Computed values

At the HSE06+D3 level, BiSe2 (bismuth selenide) (No. 12) (-1.2% uniaxial strain along [010]) shows a calculated lowest direct bandgap of 1.335 eV, a strain energy per atom of 0.801 meV atom⁻¹ and a σ (uniaxial, tension positive) of -0.736 GPa.

According to r2SCAN0, MgLa2TiO6 (R-3) has a calculated lowest direct bandgap of 6.088 eV.

According to r2SCAN, CdZn2Se2Te (P3m1) (on the lattice of MgZn2Se2Te) has a calculated lowest direct bandgap of 0.379 eV.

At the PBEsol level, pyrochlore-type La2Zr2O7 (-2% biaxial strain in the (001) plane) shows a calculated lowest direct bandgap of 3.765 eV.

At the TASK level, CaCoF5 (calcium cobalt fluoride) (No. 12) (-3% biaxial strain in the (001) plane) shows a calculated lowest direct bandgap of 0.974 eV.

According to PBEsol, low-temperature monoclinic BaBiO3 (No. 14) (+3.6% shear strain between [010] and [100]) (remark: doubtful: the gap is so narrow that the bands may be crossed or inverted) has a calculated lowest direct bandgap of 0.883 eV.

At the r2SCAN level, TlVF6 (R-3) shows a calculated lowest direct bandgap of 2.322 eV.

According to HSE06, NaCl3 (sodium chloride) (No. 166) (+0.5% uniaxial strain along [1-100]) has a calculated lowest direct bandgap of 3.952 eV.

At the HSE06 level, In2PbCl2Br2 (No. 12) (+2.4% biaxial strain in the (001) plane) shows a calculated lowest direct bandgap of 2.371 eV.

According to HSE06, Mg3ZnSe3Te (Pm) has a calculated lowest direct bandgap of 2.865 eV.

According to GW (G0W0@HSE06), ordered ZnS0.5Te0.5 (No. 122) has a calculated lowest direct bandgap of 2.989 eV.

At the DSH level, perfluoronaphthalene (C10F8) (at 1.5 GPa) shows a calculated lowest direct bandgap of 5.765 eV.

At the HSE06 level, ordered Cd0.5Zn0.5O (No. 156) (+1% uniaxial strain along [1-100], other dimensions held) shows a calculated lowest direct bandgap of 1.295 eV.

According to HSEsol, Ga3B3As4P2 (No. 156) has a calculated lowest direct bandgap of 0.842 eV.

At the HSE03 level, Cs2Hg2Te3 (cesium mercury telluride) (No. 12) (+4.5% shear strain between [100] and [010]) shows a calculated lowest direct bandgap of 0.812 eV.

At the HSE06 level, Lu2C2N4O (No. 15) shows a calculated lowest direct bandgap of 5.112 eV.

According to HSE06, IrSbSe (No. 14) (on the lattice of IrSbTe) has a calculated lowest direct bandgap of 1.197 eV.

According to HSE06, ordered Hf0.5Zr0.5O2 (No. 6) has a calculated lowest direct bandgap of 5.629 eV, a G_VRH of 92.88 GPa, a Young's modulus (Voigt–Reuss–Hill average) of 246.8 GPa, a Poisson's ratio (Voigt–Reuss–Hill average) of 0.329, an isotropic aggregate V_P of 6.647 km s⁻¹ and an isotropic aggregate V_S of 3.359 km s⁻¹.

At the r2SCAN+D3(BJ) level, CSe2 (No. 136) (at 3 GPa) shows a calculated lowest direct bandgap of 1.836 eV.

According to r2SCAN, ordered Mg0.5Hg0.25Cd0.25Te (No. 156) (on the lattice of Mg2HgZnTe4) has a calculated lowest direct bandgap of 1.105 eV.

According to LAK, Mg3Hg2STe4 (R3m) has a calculated lowest direct bandgap of 0.809 eV.

According to r2SCAN+rVV10, GeBr3 (No. 148) (on the lattice of SiBr3) has a calculated lowest direct bandgap of 3.212 eV.

At the HSE06+D3(BJ) level, C18H14O2Se2 (No. 2) shows a calculated lowest direct bandgap of 1.521 eV.

At the r2SCAN-L level, MgZnAsH (No. 166) shows a calculated lowest direct bandgap of 1.968 eV.